- clean (100)-oriented TiN surface, reaction MoCl5 → MoCl4* + Cl* at a full inhibitor layer of acetylacetone (enol) (bound by Hacac → C5H7O2* + ½ H2; 3.4 per nm²), supercell area of 1.78 nm²: optB88-vdW//r²SCAN+rVV10 (remark: not checked against measurements) transition-state energy (relative to the separated reactants) -0.78 eV, shift of the transition-state energy by the inhibitor (inhibited less uninhibited surface, each at its best site) 4.28 eV
- a-Si₃N₄ surface bearing 4.3 NH₂ groups and 4.3 NH groups per nm², reaction N-H* + Ru(EtCp)2 → N-Ru(EtCp)* + EtCpH (Ru(EtCp)2 = bis(ethylcyclopentadienyl)ruthenium) at a full inhibitor layer of hexafluoroacetylacetone (enol) (bound by Hhfac + NH2* → C5HO2F6* + NH3; 1.7 per nm²), supercell area of 1.16 nm²: rev-vdW-DF2//r²SCAN+rVV10 (remark: not checked against measurements; its edge-sharing tetrahedra may be unusually reactive; one patch of a glass that a learned potential made; the slab has a lower form) transition-state energy (relative to the separated reactants) 2.66 eV, activation barrier (from the adsorbed state) 3.23 eV, shift of the transition-state energy by the inhibitor (inhibited less uninhibited surface, each at its best site) 1.04 eV, reaction energy (from the separated reactants to the adsorbed products) 2.08 eV, reaction energy (from the separated reactants to the separated products) 3.38 eV
- clean (111) surface of copper, reaction [C4H9S]* + Hf(MeCp)2Me(OMe) → Me* + [C4H9S]Hf(MeCp)2(OMe)* (Hf(MeCp)2Me(OMe) = methoxo(methyl)bis(methylcyclopentadienyl)hafnium) at a full inhibitor layer of butanethiol (bound by BuSH → C4H9S* + ½ H2; 6.1 per nm²), supercell area of 1.48 nm²: optB88-vdW//r²SCAN+rVV10 (remark: not checked against measurements; a higher saddle may lie on the way; an inhibitor lifts off the surface, over an unknown barrier; includes a rearrangement of the surface; the top may be a constrained point on the way into the layer) transition-state energy (relative to the separated reactants) 1.38 eV
- clean (0001) surface of ruthenium, reaction RuO4 → RuO3* + O* at a full inhibitor layer of thiophene (bound by thiophene → C4H4S*; 2.5 per nm²), supercell area of 1.57 nm²: optB88-vdW//r²SCAN+rVV10 (remark: not checked against measurements; an unconfirmed saddle) transition-state energy (relative to the separated reactants) -2.22 eV, activation barrier (from the adsorbed state) 0.49 eV, shift of the transition-state energy by the inhibitor (inhibited less uninhibited surface, each at its best site) 2.34 eV
- amorphous SiO₂ with 4.1×10¹⁴ OH/cm², reaction [C5H9O2]* + Hf(NMe2)4 → NMe2* + [C5H9O2]Hf(NMe2)3 (Hf(NMe2)4 = tetrakis(dimethylamido)hafnium) at a full inhibitor layer of pivalic acid (bound by tBuCOOH + OH* → C5H9O2* + H2O; 2.8 per nm²), less one molecule per cell,, supercell area of 1.45 nm²: optB88-vdW//r²SCAN+rVV10 (remark: not checked against measurements; an unconfirmed saddle; one patch of a glass that a learned potential made; the slab has a lower form) transition-state energy (relative to the separated reactants) 0.05 eV, activation barrier (from the adsorbed state) 1.37 eV
- amorphous MoO3 with 4.1 OH per nm² (a model of molybdenum's native oxide), reaction O-[C3H9Si]* + HfCl4 → O-HfCl3* + [C3H9Si]Cl at a full inhibitor layer of (dimethylamino)trimethylsilane (bound by SiMe3(NMe2) + H* → SiC3H9* + C2H7N; 2.7 per nm²), less one molecule per cell,, 1.46 nm² cell: rev-vdW-DF2//r²SCAN+rVV10 (remark: not checked against measurements; one patch of a glass that a learned potential made) transition-state energy (relative to the separated reactants) 0.69 eV, activation barrier (from the adsorbed state) 1.66 eV, reaction energy (from the separated reactants to the adsorbed products) -0.57 eV, reaction energy (from the separated reactants to the separated products) -0.01 eV
- glassy CaMgSi₂O₆, reaction Mg-O + H2O → Mg-OH + H-O of one molecule with one Mg-O bond, at one 2.02 Å bond picked for a low transition state and for a low product, with the attacked Mg bonded to 5 O, and the leaving O to 1 Si, 1 Mg and 1 Ca at angles of 88° and 118° to the bond: rev-vdW-DF2 on r²SCAN+rVV10 geometries (remark: barely checked against measurements; a learned potential made the glass; other bonds change too; probably about 0.2 eV too low, to judge by coupled cluster on molecules; the search is unsure in glasses with a metal; the attacked bond doesn't fully break; includes a lasting rearrangement of the glass) transition-state energy (relative to the free gas and the empty glass) -0.90 eV
- bare W(110), reaction Hf(NMe2)4 → C8H23HfN4* + H* (by C-H scission; Hf(NMe2)4 = tetrakis(dimethylamido)hafnium) at a full inhibitor layer of N,N-dimethylaniline (bound by PhNMe2 → C8H10N* + ½ H2; 2.0 per nm²), 1.48 nm² cell: optB88-vdW//r²SCAN+rVV10 (remark: not checked against measurements) transition-state energy (relative to the separated reactants) 0.45 eV, activation barrier (from the adsorbed state) 1.50 eV, shift of the transition-state energy by the inhibitor (inhibited less uninhibited surface, each at its best site) 3.37 eV, reaction energy (from the separated reactants to the adsorbed products) -0.32 eV
- amorphous Al₂O₃ with 7.2×10¹⁴ OH/cm², reaction [C4H4N]* + MoCl5 → Cl* + [C4H4N]MoCl4 at a full inhibitor layer of pyrrole (bound by pyrrole + OH* → C4H4N* + H2O; 2.7 per nm²), less one molecule per cell,, supercell area of 1.11 nm²: r²SCAN+rVV10 (remark: not checked against measurements; from a constrained structure, not a true saddle; one patch of a glass that a learned potential made; the slab has a lower form) transition-state energy (relative to the separated reactants) -0.99 eV, activation barrier (from the adsorbed state) 0.80 eV
- amorphous HfO₂ with 6.7×10¹⁴ OH/cm², reaction O-H* + Hf(OtBu)4 → O-Hf(OtBu)3* + tBuOH (Hf(OtBu)4 = tetrakis(tert-butoxo)hafnium) at a full inhibitor layer of aniline (bound by aniline + OH* → C6H6N* + H2O; 4.2 per nm²), less one molecule per cell,, supercell area of 1.19 nm²: rev-vdW-DF2//r²SCAN+rVV10 (remark: not checked against measurements; a surface atom is drawn up, over an unknown barrier; an unconfirmed saddle; one patch of a glass that a learned potential made) transition-state energy (relative to the separated reactants) 0.63 eV, shift of the transition-state energy by the inhibitor (inhibited less uninhibited surface, each at its best site) 2.14 eV
- clean (110) surface of molybdenum, reaction RuCp2 → Ru(C5H5)* + C5H5* (RuCp2 = bis(cyclopentadienyl)ruthenium), supercell area of 1.12 nm²: RPBE//r²SCAN+rVV10 (remark: r2SCAN+rVV10 missed its lab check on barriers; a higher saddle may lie on the way; crowded by its periodic images) transition-state energy (relative to the separated reactants) -0.39 eV
- amorphous SiBCN with 8 at.% H (Si₂₈B₂₄N₅₄C₈H₁₀ model), reaction Si-C + H2 → Si-H + H-C of one molecule with one Si-C bond, at one 1.77 Å bond picked for a low transition state and for a low product, with the attacked Si bonded to 2 N and 1 C, and the leaving C to 1 B and 2 Si at angles of 110° and 117° to the bond: rev-vdW-DF2 on r²SCAN+rVV10 geometries (remark: barely checked against measurements; the glass is a bond-switching model; other bonds change too; this glass's gap and easiest reactions may be those of defects; probably about 0.2 eV too low, to judge by coupled cluster on molecules; the attacked bond doesn't fully break) transition-state energy (relative to the free gas and the empty glass) 0.87 eV, activation barrier (from the molecule's lowest state beside the bond) 1.01 eV
- hydrogenated amorphous silicon carbide (SiC:H) with 42% H (modelled as Si40C44H60), reaction Si-C + H2O → Si-OH + H-C of one molecule with one Si-C bond, at one 1.88 Å bond picked as typical, with the attacked Si bonded to 4 C, and the leaving C to 2 H and 2 Si at angles of 107°, 108° and 111° to the bond: r²SCAN+rVV10 (remark: barely checked against measurements; the glass is a bond-switching model; probably about 0.2 eV too low, to judge by coupled cluster on molecules) transition-state energy (relative to the free gas and the empty glass) 2.50 eV, activation barrier (from the molecule's lowest state beside the bond) 2.94 eV
- bare tetragonal W2N(001), of the β-Mo2N type, reaction H2 → H* + H* (on the surface's metal atoms), supercell area of 1.46 nm²: RPBE//r²SCAN+rVV10 (remark: r2SCAN+rVV10 missed its lab check on barriers; its electronic state is in doubt; the slab has a lower form) transition-state energy (relative to the separated reactants) -0.37 eV
- amorphous TiO₂ with 4.1×10¹⁴ OH/cm², reaction O-H* + Ru(tmm)(CO)3 → O-Ru(CO)3(tmm·H)* (Ru(tmm)(CO)3 = tricarbonyl(trimethylenemethane)ruthenium) at a full inhibitor layer of aniline (bound by aniline + OH* → C6H6N* + H2O; 2.7 per nm²), supercell area of 1.46 nm²: optB88-vdW//r²SCAN+rVV10 (remark: not checked against measurements; an unconfirmed saddle; one patch of a glass that a learned potential made) transition-state energy (relative to the separated reactants) 0.45 eV, activation barrier (from the adsorbed state) 1.54 eV, shift of the transition-state energy by the inhibitor (inhibited less uninhibited surface, each at its best site) 0.35 eV